Simulation summary

| Compound | Space group | Functional | Remark | Mean distance between the O site and its first-shell neighbors [Å] |
|---|---|---|---|---|
| Ba2O2Te | C2/m | r²SCAN | doubtful | 1.481 |